{"formula": "thermal ALD of Ni2Si on Ni-terminated δ-Ni2Si(100) (axes b < a < c) from Ni(Me-amd)2, then Si2H6", "case": "doses: 10 Pa for 2 s then 100 Pa for 10 s, with 5 s purges, Me-amd: N,N'-dimethylacetamidinate", "xc": "a mean-field microkinetic model on optB88-vdW//rev-vdW-DF2 (worse than guessing on published processes)", "remark": "this model missed its lab check; growth from the precursor alone may be false; the precursor already loosens a ligand as it lands; the model has no sink for the precursor's carbon, so any that stays limits growth; saturation is unsure, as dense layers rebuild the surface; unlimited, CVD-like growth from an endless supply of gas, off the film's composition, with solid C favoured", "net Ni growth per cycle at 400 °C [atoms/nm²]": 130000, "net Si growth per cycle at 400 °C [atoms/nm²]": 270000}